{"compound": "the gas-phase dissociation BCpMe2⁺ → BMe2⁺ + Cp", "method": "ωB97M-V//ωB97X-D3(BJ)", "remark": "not checked against measurements", "dissociation energy at 0 K [eV]": 1.57}
{"compound": "gas-phase dissociation PtCl2(cod)⁻ → PtCl(cod)⁻ (rearranged) + Cl", "system": "cod: 1,5-cyclooctadiene", "method": "ωB97M-V//ωB97X-D3(BJ)", "remark": "not checked against measurements", "dissociation energy at 0 K [eV]": 3.08}
{"compound": "gas-phase dissociation Fe(chd)(CO)3⁻ (rearranged) → Fe(CO)3⁻ + chd", "system": "chd: 1,3-cyclohexadiene", "method": "ωB97M-V//ωB97X-D3(BJ)", "remark": "not checked against measurements; the double hybrid and the other functionals disagree; a ground state's spin is unsure", "dissociation energy at 0 K [eV]": 1.62}
{"compound": "gas-phase dissociation SbMe2(OiPr)⁻ → SbMe2⁻ + OiPr", "method": "ωB97M-V//ωB97X-D3(BJ)", "remark": "not checked against measurements; the ion is at best metastable", "dissociation energy at 0 K [eV]": 1.94}
{"compound": "gas-phase dissociation Sc(iPr)Cl2⁺ (rearranged) → ScCl2⁺ + iPr", "method": "ωB97M-V//ωB97X-D3(BJ)", "remark": "not checked against measurements", "dissociation energy at 0 K [eV]": 1.82}